| Crystal | Functional | Remark | Work of separation [J/m²] | Work of adhesion (at most twice the metal's surface energy) [J/m²] | Contact angle [degrees] |
|---|---|---|---|---|---|
| LiAlO2 (100)–Pd (111) interface | r2SCAN+rVV10 | this method failed a lab check: a work of adhesion's change between two substrates | 0.93 | 0.93 | 120 |